Computed values

rev-vdW-DF2 gives AsOF (P2₁) (started as P1) a D_calc of 3.693 g cm⁻³, an avg. NN distance r_NN of 1.815 Å, a length of lattice vector a of 4.002 Å, a lattice parameter b of 4.408 Å, a c of 5.633 Å and a conventional unit-cell parameter β of 95.86 degrees.

r²SCAN predicts that Sc₅Ge₃ (P6₃/mcm) has a D_calc of 4.553 g cm⁻³, an avg. NN distance r_NN of 2.759 Å, a length of lattice vector a of 7.943 Å, a c of 5.909 Å and a mean distance d_avg of the 11 nearest atoms from the Ge site of 2.999 Å. In the lab, it shows a = 7.94, c = 5.88 Å (hexagonal).

HSE06 gives Ag₂ZnSiSSe₃ (Cc) a D_calc of 5.102 g cm⁻³, an avg. NN distance r_NN of 2.330 Å, a length of lattice vector a of 10.81 Å, a lattice parameter b of 8.377 Å, a c of 8.310 Å and a conventional unit-cell parameter β of 90.71 degrees.

r²SCAN predicts that Rh₂NiCuAl₄ (Amm2) has a D_calc of 7.047 g cm⁻³, an avg. NN distance r_NN of 2.528 Å, a length of lattice vector a of 4.209 Å, a lattice parameter b of 5.739 Å, a c of 8.505 Å and a mean distance d_avg of the 14 nearest atoms from the Rh site of 2.721 Å.

HSE06 gives Cs₂HfI₃Cl₃ (Fmm2) a D_calc of 4.125 g cm⁻³, an avg. NN distance r_NN of 2.924 Å, a length of lattice vector a of 11.18 Å, a lattice parameter b of 11.51 Å, a c of 11.65 Å and a mean distance d_avg of the 3 nearest atoms from the Hf site of 2.417 Å.

r²SCAN predicts that Mo2RuCo (P4/mmm) has a D_calc of 10.68 g cm⁻³, an avg. NN distance r_NN of 2.676 Å, a length of lattice vector a of 3.821 Å, a c of 3.748 Å and a mean distance d_avg of the 12 nearest atoms from the Ru site of 2.685 Å.

r²SCAN gives HfVCo₂B₆ (C2/m) a D_calc of 8.143 g cm⁻³, an avg. NN distance r_NN of 1.918 Å, a length of lattice vector a of 17.60 Å, a lattice parameter b of 3.156 Å, a c of 6.052 Å and a conventional unit-cell parameter β of 90.06 degrees.

r²SCAN gives InGaAl₃Sb₅ (R3m) (R3m order with 7% unlike pairs) a D_calc of 4.755 g cm⁻³, an avg. NN distance r_NN of 2.689 Å, a length of lattice vector a of 4.420 Å and a c of 108.3 Å.

PBEsol predicts that manganese hexafluorotitanate (MnTiF₆) (R3̄) has a D_calc of 3.097 g cm⁻³, an avg. NN distance r_NN of 1.901 Å, a length of lattice vector a of 5.424 Å, a c of 13.69 Å and a mean distance d_avg of the 6 nearest atoms from the Ti site of 1.876 Å. Experiment gives MnTiF6 (VF3 type, R-3c) a density of 3.09 g/cm³ (powder, X-ray density).

r²SCAN predicts that Fe₈MnNi (P3m1) has a D_calc of 7.585 g cm⁻³, an avg. NN distance r_NN of 2.550 Å, a length of lattice vector a of 2.563 Å, a c of 21.57 Å and a mean distance d_avg of the 12 nearest atoms from the Mn site of 2.580 Å.

r²SCAN predicts that MgTlO₆Br (P3̄1m) has a D_calc of 5.884 g cm⁻³, an avg. NN distance r_NN of 2.032 Å, a length of lattice vector a of 5.326 Å and a c of 9.294 Å.

PBEsol gives Rb₂Li₂ZrS₄ (C222) (C222 order with 50% unlike pairs) a D_calc of 2.981 g cm⁻³ and an avg. NN distance r_NN of 2.634 Å.